Sc2La2Ge2N (I4/mmm) by r2SCAN-L → density of states within about 0.4 eV of the Fermi energy 0.638 states/eV per atom